## orthorhombic VSb2O5 (Pnma)
PBEsol+U, on the structure from r²SCAN+U, of the electrons alone, at long wavelengths results
linear birefringence: 0.138
refractive index: 2.226

## hexagonal ScGaO3 (P6_3cm)
r²SCAN, of the electrons alone, at long wavelengths results
linear birefringence: 0.016
refractive index: 2.040

## monoclinic Ga2AlTe3 (C2/m)
r²SCAN, of the electrons alone, at long wavelengths results
linear birefringence: 0.412
refractive index: 2.794

## orthorhombic TiSnO4 (Cmmm)
r²SCAN, of the electrons alone, at long wavelengths results
linear birefringence: 0.291
refractive index: 2.289